DFT results

Calculations on LiVSi2O6 pyroxene (bands: r2scan) with constrained RPA (on r2SCAN's bands without spin) yield a repulsion U in the frontier d bands by constrained RPA of 5.2 eV, a Hund's coupling J in the frontier d bands by constrained RPA of 0.50 eV and a ratio U/W of the frontier d bands by constrained RPA of 6.77.
With r2SCAN+U, with Eu²⁺ and U = 5 eV, we obtain for EuAuP (P63/mmc, hexagonal) a position of the lowest empty 4f level by r2SCAN+U of 8.6 eV and a position of the highest filled 4f level by r2SCAN+U of -1.7 eV.
Calculations on La2GeI2 (P-3m1) with rev-vdW-DF2 yield a density of 5.39 g/cm³ and an energy above competing phases of -8 meV/atom.
Calculations on Cr2AsO6 (P42/mnm) with r2SCAN+U yield a largest atomic moment of 2.15 μB, a magnetisation of 0.68 T, a size of the spin polarisation at Fermi level of 100 % and a lead of parallel spins over the best other order of 30.4 meV per magnetic atom.
Calculations on Gd2PdPt3Ge4 (P-4m2) with r2SCAN yield a largest atomic moment of 7.11 μB, a magnetisation of 0.00 T, a size of the spin polarisation at Fermi level of 0.0 % and a lead of parallel spins over the best other order of -5 meV per magnetic atom.
With r2SCAN+rVV10, we obtain for Sb3S4I (P21/m) (no spin) a volume of 27.3 Å³ per atom.
Calculations on Li2NiMn2O6 (C2/m, monoclinic) with r2SCAN (remark: the magnetic order is undecided) yield a largest atomic moment of 2.51 μB, a magnetisation of 0.00 T and a lead of parallel spins over the best other order of -29.1 meV per magnetic atom.
With r2SCAN, we obtain for LiY4RhSi4 (P21/m, monoclinic) a density of 4.79 g/cm³, an energy above competing phases of 33 meV/atom, a cohesive energy of 5.08 eV/atom and a states at Fermi level of 0.44 per eV per atom.